Simulation summary

With BEEF-vdW on rev-vdW-DF2 geometries, we obtain for an ordered monolayer of the thiol C6H6S (R-SH → RS* + ½ H2, R = phenyl) on pristine Cu(100) (3.94 molecules/nm², 2 per cell) (remark: not checked against measurements; without the metal adatoms that real thiolates bind) an energy of reaction per attached molecule starting from the unfunctionalised substrate and the gas (negative if downhill) of -1.38 eV.